Simulation summary

## CH3C(O)C(CH)CH2 adsorbed on Ru(10-11)
optB88-vdW//rev-vdW-DF2 results
remark: the same calculation in rev-vdW-DF2 missed its lab check
formation energy taking CH4(g), H2O(g) and H2(g) as reference states: 3.37 eV

## Cl interstitial in amorphous InGaZnO4 (cooling rate 3 K/ps), site optimized at q = -1 to chloride, Cl bound to Ga, Zn and Zn neighbors at 2.47, 2.79 and 2.81 Å respectively, ε_F at the CBM, Cl chemical potential from ½Cl2
r²SCAN results
remark: a learned potential made the glass; not checked against measurements; one site in one model
formation energy in charge state -1: -0.44 eV